First-principles data

amorphous InGaZnO_x (In/Ga/Zn molar ratio 2/1/2), O atom (bonded to 2 In and 1 Ga; 3.15 Å from the defect) at an O vacancy (charge +2; the missing O was bonded to 2 In, 1 Ga and 1 Zn; nearest metals Zn at 2.0 Å, Ga at 2.4 Å, In at 2.4 Å, In at 2.4 Å and Zn at 3.2 Å)
functional: LAK on r2SCAN geometries
remark: such values missed their lab check; a learned potential made the glass; includes a lasting rearrangement of the glass
NQCC C_Q for ¹⁷O: 4.94 MHz

aqueous cleavage of the Sn-O bond of Sn(OH)3-OZn(OH)(H2O)2 (a cluster model of an oxide of In, Ga, Zn or Sn, such as IGZO or ITO) by HF2⁻, explicit solvation by 3 further H2O, 1 mol dm⁻³ etchant, mechanism in which the metal first coordinates the new ligand
functional: LC-ωPBE-D3(BJ)/SMD//B3LYP-D4
remark: this method missed its lab check; in ωB97M-V/SMD it lies below a neighboring minimum, so is no barrier from that side; includes the metal's uptake of water; the metal may hold too few waters; forms with a further bridge, which can be much lower, were left out
Gibbs free energy of the second transition state (H transfer) relative to the separated reactants at 25 °C: -78.6 kJ/mol

antipolar Pbca-ZrO2 with 12.5% of the host cations replaced by lutetium and 12.5% by niobium, stress-free, Zr24Lu4Nb4O64 SQS supercell, one configuration
functional: HSE06 on r2SCAN+rVV10 geometries
remark: not checked against measurements
total energy difference with respect to the polar Pca2_1 polymorph: -4.5 meV per formula unit

bare W(110) surface, reaction [C5H7O2]* + Hf(NEtMe)4 → NEtMe* + [C5H7O2]Hf(NEtMe)3* (Hf(NEtMe)4 = tetrakis(ethylmethylamido)hafnium) at a full inhibitor layer of acetylacetone (enol) (bound by Hacac → C5H7O2* + ½ H2; 2.7 per nm²), surface cell area 1.48 nm², p = 10 Pa
functional: transition-state theory on rev-vdW-DF2//r2SCAN+rVV10
remark: not checked against measurements; from a constrained structure, not a true saddle; with estimated vibrations
log10 k_fwd (k_fwd in s⁻¹, adsorbed reactant) at 250 °C: -38.1

Yb-doped polar orthorhombic ZrO2 (Pca2₁) with Yb on 12.5% of cation sites and charge-compensating vacancies on 3.12% of O sites, zero external stress, single Zr28Yb4O62 SQS cell, lowest-lying free (unconstrained) switching path found, 32-f.u. cell
functional: HSE06 on r2SCAN+rVV10 geometries
remark: not checked against measurements
ΔEsw (switching barrier): 5.1 meV per formula unit

bare Cu(111) surface, reaction HfCp(NMe2)3 → Hf(C5H5)(NMe2)2* + NMe2* (HfCp(NMe2)3 = (cyclopentadienyl)tris(dimethylamido)hafnium) at a full inhibitor layer of hexanethiol (bound by HexSH → C6H13S* + ½ H2; 6.1 per nm²), less one molecule per cell,, surface cell area 1.48 nm², p = 10 Pa
functional: transition-state theory on rev-vdW-DF2//r2SCAN+rVV10
remark: not checked against measurements; a lower path may exist; a surface atom is drawn up, over an unknown barrier; from a constrained structure, not a true saddle; the inhibitors move aside, over an unknown barrier; with estimated vibrations
log10 k_fwd (k_fwd in s⁻¹, adsorbed reactant) at 250 °C: -65.9

hydroxylated m-ZrO2(-111) at a bridging OH coverage of 4.5 nm⁻², Cl atom (bonded to Mo, and to Zr of the surface; accepting an H bond from O) of intact adsorbed MoO2Cl2, 0.75 nm⁻² coverage
functional: r2SCAN+rVV10
remark: a bond of the surface opens
Cl-Mo bond distance: 2.57 Å
d(Cl–Zr_surf): 2.89 Å
d(H···A) of the H-bond accepted from O: 2.45 Å
height above the topmost non-hydrogen atom of the adsorbate-free surface: 1.2 Å

one Bi atom on a freestanding ML h-BN membrane with a single N-site vacancy (V_N)
functional: RPBE on r2SCAN+rVV10 geometries
remark: not checked against measurements
Eb(top→bottom) through the sheet, referenced to the landing site: 7.83 eV
permeation barrier through the sheet from the lower side, relative to the adsorption site where the atom lands: 7.82 eV

pristine Ir(111), O atom (in O3Ru; bonded to Ru) of reacted RuO4 (split into O3Ru (on Ir) and O (on Ir)), 0.98 nm⁻² coverage
functional: r2SCAN+rVV10
remark: other products may be lower
O-Ru bond distance: 1.67 Å
height above the topmost non-hydrogen atom of the adsorbate-free surface: 3.5 Å

α-Al2O3, H interstitial complexed with a Ca-for-Al substitution (H_i–Ca_Al), charge +1, C1 symmetry, local vibrational mode: the 3rd highest of 3, a bend or wag of H across its bond to O
functional: r2SCAN
harmonic vibrational wavenumber: 1026 cm-1
harmonic vibrational frequency with ¹⁸O substituted for ¹⁶O at an O site 0.99 Å from the defect H atom: 1022 cm-1

gas-phase reaction BH2(tBu) → BH3 + Me2C=CH2
functional: PBE0-D3(BJ)
remark: not checked against measurements
ΔH_rxn at 298 K: 124.3 kJ/mol
reaction entropy at 298 K and 1 bar: 144 J/(mol K)

amorphous In-Ga-Zn oxide (In:Ga:Zn = 10:1:1), O atom (neighbours In at 2.10 Å (which has 6 O), In at 2.19 Å (6 O), In at 2.26 Å (6 O), In at 2.37 Å (6 O)), defect-free, quenched sample 1, 1 eV broadening, energy scale calibrated to ZnO's measured peak
functional: r2SCAN with half a core hole
remark: such values missed their lab check; a learned potential made the glass
leading-edge position of the O K-edge XAS at σ_abs = 0.25 Mb: 531.27 eV
E_centroid (O K-edge XAS, 528–548 eV): 538.05 eV
position of the 1st of 2 absorption peaks at the O K edge: 533.6 eV
energy of the 2nd of 2 maxima in the oxygen K-edge X-ray absorption spectrum: 538.1 eV

amorphous HfO2 with 6.7 OH/nm², reaction Hf(NMe2)4 → HfC8H24N4(H)* (in which the surface's O-H bond parts, with what it took from the surface in brackets; Hf(NMe2)4 = tetrakis(dimethylamido)hafnium) at a full inhibitor layer of 2,2,6,6-tetramethyl-3,5-heptanedione (enol) (bound by Hthd + OH* → C11H19O2* + H2O; 1.7 per nm²), cell footprint 1.19 nm²
functional: r2SCAN+rVV10
remark: one patch of a glass that a learned potential made
reacting N-H distance at the transition state: 1.25 Å
reacting O-H distance at the transition state: 1.29 Å

HF/α-MoO3(010) adsorption system (10.8 molecules nm⁻², initially clean surface), simulation cell with a 1.29 nm² cross-section parallel to the surface
functional: r2SCAN+rVV10
remark: a rebuilt layer, which a real surface needn't reach; the slab may be too thin
mean Bader charge of lifted surface Mo bonded to 3 F from the added atoms, before modification: 2.80 e
average Bader charge after modification on lifted surface Mo bonded to 3 added F: 2.99 e

Si–Ge bond cleavage in Si(SiH3)2(OH)-GeH3 (a cluster model of SiGe) by OH⁻ in aqueous solution, direct reaction in 1 M etchant without forming an adduct, 3 extra explicit solvent waters
functional: ωB97M-V/SMD//B3LYP-D4
remark: this method missed its lab check
relative electronic energy of the pre-reactive complex (separated reactants set to zero): -80.3 kJ/mol
electronic energy of the first transition state relative to the separated reactants (Si-O forms and Si-Ge breaks): -25.2 kJ/mol
electronic energy of intermediate IM (target bond cleaved, entering group bonded to the central atom) measured from the separated-reactant limit: -89.4 kJ/mol
Eel(TS2, H transfer) − Eel(separated reactants): -62.1 kJ/mol
electronic energy change from the isolated reactants to the product complex: -140.0 kJ/mol

reaction 20 NiSi2(s) + Ni(iPr-dad)2(g) → Si3N4(s) + 21 NiSi(s) + 16 SiC(s) + 16 H2(g), iPr-dad: 1,4-diisopropyl-1,4-diazabutadiene
functional: optB88-vdW//rev-vdW-DF2
remark: this method missed its lab check, putting depositions too far uphill
reaction energy (electronic): -16.44 eV
reaction free energy at 200 °C with each gas at 1 bar: -27.04 eV
reaction free energy at 300 °C with each gas at 1 bar: -28.51 eV
reaction free energy at 400 °C with each gas at 1 bar: -30.01 eV

gaseous PMe2Ph, name: dimethyl(phenyl)phosphine
functional: ωB97X-D3(BJ)
P partial atomic charge (Hirshfeld): 0.11 e
Hirshfeld charge per methyl ligand: -0.02 e
Hirshfeld charge on the phenyl ligand: -0.07 e

amorphous In2O3, O atom (bonded to 4 In; 2.89 Å from the defect) at an O vacancy (charge 0; the missing O was bonded to 4 In; nearest metals In at 1.6 Å, In at 1.8 Å, In at 2.4 Å, In at 2.5 Å and In at 3.7 Å)
functional: r2SCAN
remark: such values missed their lab check; a learned potential made the glass
NQCC C_Q for ¹⁷O: 3.11 MHz
asymmetry parameter η of the electric field gradient tensor: 0.75

amorphous InGaZnO_x (In/Ga/Zn molar ratio 3/2/1), H on metal at an O vacancy holding two H (charge 0)
functional: HSE06 on r2SCAN geometries
remark: such values missed their lab check, which had only other elements; a learned potential made the glass
average absolute value of C_Q(²H) across 4 sites: 0.066 MHz
²H C_Q magnitude (min. of 4 sites): 0.057 MHz
largest ²H NMR quadrupolar coupling magnitude C_Q in a set of 4 sites: 0.080 MHz
variability (1 SD) in the magnitude of the ²H QCC (C_Q) across 4 sites: 0.010 MHz

reaction Al(CH3CH(CH2)CH3)2(CH3)* → Al(CH3CH(CH2)CH3)(CH3)* + CH3CH(CH2)CH3* on Al-terminated Al3Ta(110)
functional: optB88-vdW//rev-vdW-DF2
remark: the same calculation in rev-vdW-DF2 missed its lab check; a bond is so stretched that an adsorbate may be little more than its pieces; the saddle has no imaginary mode on a rigid slab; the path may not begin at the reactant's pose
activation barrier relative to the adsorbed reactant: 0.34 eV

an O vacancy near the interface of amorphous Al2O3 on bixbyite In2O3(001), 7.3 Å into the bixbyite In2O3 from interface 1, at a site bonded to 4 In
functional: HSE06
remark: one site in one model; one charge is only metastable; this method missed its lab check
+1/0 ionization level above the VBM of bixbyite In2O3: 2.72 eV
transition level below conduction band of bixbyite In2O3 (+1/0): -0.12 eV
thermodynamic charge-state transition energy (+1/0) measured from the valence band top of amorphous Al2O3: 2.82 eV
separation between the amorphous Al2O3 conduction-band edge and the +1/0 trap level, EC − Et: 2.62 eV

shorted HfO2-based FeCAP (Pca21 phase, (111) orientation) with CoSi2(111) electrodes terminated by silicon, 6 cation layers thick, fluorite-type CoSi2 strained to match the film, abrupt interfaces, single domain, polarization relative to cubic fluorite
functional: PBEsol on r2SCAN+rVV10 geometries
remark: not checked against measurements; the electrode is strained by up to 5.3%
internal electric field along the film normal (positive along the polarization): 1.8 MV/cm

reaction Mo(acac)3(g) + 7/3 BH3(g) → Mo(s) + 7/3 BH2OC(CH3)(CHC(CH3)(O))(g) + 4/3 C2H4(g) + 2/3 CO2(g) + 5/6 H2(g), acac: acetylacetonate
functional: optB88-vdW//rev-vdW-DF2
remark: this method missed its lab check, putting depositions too far uphill
reaction energy (electronic): -2.40 eV
reaction free energy at 200 °C with each gas at 1 bar: -3.64 eV
reaction free energy at 300 °C with each gas at 1 bar: -3.90 eV
reaction free energy at 400 °C with each gas at 1 bar: -4.16 eV

heavily doped Ge (Fd-3m) with Si substituting for 0.781% of the host atoms (3.4×10²⁰ cm⁻³), periodic arrangement of neutral dopant atoms, undoped bulk r2SCAN cell dimensions, without spin-orbit coupling, E_CBM evaluated at L
functional: r2SCAN
remark: not checked against measurements
ΔEV on doping (host-core aligned): -0.005 eV
unfolded spectral weight of the valence band maximum: 100 %
VBM weight on Si: 0.5 %
doping-induced conduction band edge shift (aligned at the host cores): 0.001 eV
Bloch spectral weight of the CB edge: 100 %
percentage contribution of silicon to the conduction band minimum (CBM): 0.7 %